r2SCAN+rVV10, Reuss's bound at 300 K gives barium rhodium antimonide (BaRh2Sb2) (C2/c, monoclinic) a BR (300 K, r2SCAN) of 53.8 GPa.